Calculated properties

Ge replacing Ga in GaN (q = +1) was studied in r2SCAN, where its Ge–N distance to the 4 nearest N neighbors equals 1.89 angstrom and its Ge–N stretching force constant for the 4 nearest N neighbors equals 11.8 eV/Å².